formula  system  method  remark  result
bare Ru(0001) surface  C atom (in C4H11OSi; bonded to 3 H and C) of reacted SiMe3(OEt) (split into C4H11OSi (on Ru) and CH3 (on Ru)), surface concentration Γ = 0.99 nm⁻²  RPBE ΔSCF on r2SCAN+rVV10 geometries  its lab check passed, but had no case like this; other products may be lower; the hole is probably overscreened in this small cell; a charge-transfer final state, so the main line may lie higher  C 1s binding energy (referenced to the Fermi level, calibrated to one measured line) 284.91 eV
Ni(iPr-dad)2 adsorbed on Ni(111)  iPr-dad: 1,4-diisopropyl-1,4-diazabutadiene  detailed balance with unit sticking on r2SCAN+rVV10//rev-vdW-DF2  the same calculation in rev-vdW-DF2 missed its lab check on binding energies  log10(k_des/s⁻¹) at 200 °C -10.3; log10(k_des/s⁻¹) at 300 °C -4.9; log10(k_des/s⁻¹) at 400 °C -1.2